Calculated properties

r2SCAN meta-GGA gives Er2Li2B2SeO10 [P21/c, monoclinic] a shear modulus of 54 GPa and a Young's modulus of 136 GPa.
r2SCAN meta-GGA predicts that NbW2B4 (niobium tungsten boride) [Immm, orthorhombic] has a shear modulus of 220 GPa and a Young's modulus of 542 GPa.
r2SCAN meta-GGA gives YKGeS4 [P21, monoclinic] a shear modulus of 16 GPa and a Young's modulus of 39 GPa.
r2SCAN meta-GGA gives BaTi2Nb2O6 (barium titanium niobium oxide) [P4/mmm, tetragonal] a shear modulus of 107 GPa and a Young's modulus of 271 GPa.
r2SCAN meta-GGA predicts that CdTi3C2 MAX phase has a shear modulus of 91 GPa and a Young's modulus of 227 GPa.
r²SCAN+rVV10 gives LaIrIn4 [Cmcm] a shear modulus of 36 GPa and a Young's modulus of 94 GPa.
r2SCAN meta-GGA predicts that Sr4Ag3Mn2O4S4 [Ibam] has a shear modulus of 46 GPa and a Young's modulus of 116 GPa.
r2SCAN meta-GGA predicts that Sc5Pt4Ge6 (scandium platinum germanide) [Immm, orthorhombic] has a shear modulus of 63 GPa and a Young's modulus of 164 GPa.